| Crystal | Case | Theory | Remark | Result |
|---|---|---|---|---|
| bare TiSi₂ (001) substrate (C54 phase) | surface Ti atom (bonded to 8 Si, and to C of the adsorbate; 0.1 Å below the adsorbate-free surface's top heavy atom; one of 2 alike) beside intact adsorbed CF, coverage 0.64 per nm² | PBEsol ΔSCF on r2SCAN+rVV10 geometries | its lab check passed, but had no case like this; the thin slab distorts; the surface is metastable, as it has a lower form; its calibration, in a metal, may not carry over; at best metastable, as a reacted form is lower | BE(Ti 2p3/2) relative to the Fermi edge with single-line experimental calibration 453.76 eV |
| clean (0001) surface of titanium | surface Ti atom (bonded to 9 Ti, and to Cl of the adsorbate; level with the adsorbate-free surface's top heavy atom; one of 5 alike) beside the adsorbed product of the step WCl5 → WCl4* + Cl*, coverage 0.84 per nm² | r2SCAN ΔSCF on r2SCAN+rVV10 geometries | its lab check passed, but had no case like this; the product may have lower forms | BE(Ti 2p3/2) relative to the Fermi edge with single-line experimental calibration 453.75 eV; Ti 2p3/2 binding energy shift relative to the substrate peak 0.02 eV; initial-state part of BE(Ti 2p3/2) − BE(substrate Ti 2p3/2) 0.15 eV; final-state term of ΔE_B(Ti 2p3/2) relative to the substrate peak -0.13 eV |
| OH-terminated anatase TiO₂(001) (4.7 terminal OH nm⁻²) | surface Ti atom (bonded to 5 O, and to Cl of the adsorbate; 1.6 Å below the adsorbate-free surface's top heavy atom) beside intact adsorbed MoO2Cl2, coverage 0.78 per nm² | PBEsol ΔSCF on r2SCAN+rVV10 geometries | its lab check passed, but had no case like this; the real surface's full reconstruction is left out; its calibration, in a metal, may not carry over; less sure for a transition metal in a compound | Ti 2p3/2 core ionization energy (relative to the vacuum level of the surface with no adsorbate, calibrated using one experimental peak) 462.98 eV |
| TiN(100) (clean surface) | surface Ti atom (bonded to 5 N, and to Si of the adsorbate; level with the adsorbate-free surface's top heavy atom) beside the adsorbed product of the step SiH4 → SiH3* + H*, coverage 0.86 per nm² | r2SCAN ΔSCF on r2SCAN+rVV10 geometries | its lab check passed, but had no case like this; the program warned about the relaxation's electronic state; its calibration, in a metal, may not carry over; the product may have lower forms | BE(Ti 2p3/2) relative to the Fermi edge with single-line experimental calibration 454.88 eV |